1. tetragonal Zr3HfO8 [#115], uniaxially strained by -3% along [110], zero transverse strain: DFT-PBEsol ⟨d_NN⟩ 2.059 Å, shortest O nearest-neighbour distance 2.054 Å, maximum distance from O to its first-shell neighbors 2.061 Å
2. BiAsSeTe2, sheet: DFT-PBE ⟨d_NN⟩ 2.937 Å, thickness t measured between outermost atomic centres 6.986 Å, a-axis length 4.158 Å, average of the 6 shortest interatomic distances from the As site 2.879 Å
3. tetragonal TiNbSr2O6 [#123], +4.5% [110]/[001] shear strain: DFT (LDA) ⟨d_NN⟩ 2.099 Å, shortest O nearest-neighbour distance 1.947 Å, maximum distance from O to its first-shell neighbors 1.980 Å
4. CuGaF2Cl2 [P4mm], on the lattice of CuAlF2Cl2: PBE+D3(BJ) (remark: doubtful) ⟨d_NN⟩ 2.003 Å, average of the 4 shortest interatomic distances from the Ga site 1.867 Å
5. orthorhombic Pt3Co3Mn2 [#25], at the lattice parameters of Mn2Co3Ni3: DFT-PBEsol ⟨d_NN⟩ 2.324 Å, average of the 12 shortest interatomic distances from the Pt site 2.479 Å
6. MgZn3O4 [Cm], +3% uniaxial strain along [001], other dimensions held: DFT-PBE ⟨d_NN⟩ 2.014 Å, shortest Mg nearest-neighbour distance 2.001 Å, maximum distance from Mg to its first-shell neighbors 2.019 Å
7. tetragonal CuNiRh [#107], +2% biaxial (001) strain at constant perpendicular cell length: DFT-PBE ⟨d_NN⟩ 2.572 Å, shortest Rh nearest-neighbour distance 2.577 Å, maximum distance from Rh to its first-shell neighbors 2.702 Å
8. hexagonal Ni2AsBi [#187], +1.5% biaxial (0001) strain at constant perpendicular cell length: DFT-PBEsol ⟨d_NN⟩ 2.485 Å, shortest As nearest-neighbour distance 2.532 Å, maximum distance from As to its first-shell neighbors 2.532 Å
9. GaBP2 [P-4m2], on the lattice of AlBP2: DFT-PBE ⟨d_NN⟩ 2.127 Å, average of the 4 shortest interatomic distances from the Ga site 2.322 Å
10. monoclinic Al2GaInP4 [#6], +4.5% [001]/[100] shear strain: DFT (LDA) ⟨d_NN⟩ 2.363 Å, shortest Ga nearest-neighbour distance 2.360 Å, maximum distance from Ga to its first-shell neighbors 2.375 Å
11. hexagonal YPdAl [P-62m], -3% biaxial strain in the (11-20) plane, other dimensions held: DFT-PBE ⟨d_NN⟩ 2.719 Å, shortest Y nearest-neighbour distance 2.872 Å, maximum distance from Y to its first-shell neighbors 3.245 Å
12. tetragonal TiSnBa2O6 [#123], uniaxially strained by +1% along [100], zero transverse strain: DFT-PBEsol ⟨d_NN⟩ 2.170 Å, shortest O nearest-neighbour distance 1.946 Å, maximum distance from O to its first-shell neighbors 2.102 Å
13. orthorhombic PdAg2O2 [#71], +1.5% [010]/[001] shear strain: DFT-PBEsol ⟨d_NN⟩ 2.126 Å, shortest Ag nearest-neighbour distance 2.248 Å, maximum distance from Ag to its first-shell neighbors 2.252 Å
14. Hf2SnGeO8 [Immm], +1% biaxial strain in the (100) plane, other dimensions held: DFT-r2SCAN ⟨d_NN⟩ 1.983 Å, shortest Hf nearest-neighbour distance 2.055 Å, maximum distance from Hf to its first-shell neighbors 2.121 Å
15. rhombohedral In5PSb4 [#160], +6.75% [0001]/[1-100] shear strain: DFT-PBE ⟨d_NN⟩ 2.774 Å, shortest P nearest-neighbour distance 2.592 Å, maximum distance from P to its first-shell neighbors 2.773 Å
16. orthorhombic GeTiO4 [#65], at the lattice parameters of GeSiO4: DFT-PBE ⟨d_NN⟩ 1.843 Å, average of the 6 shortest interatomic distances from the Ti site 1.882 Å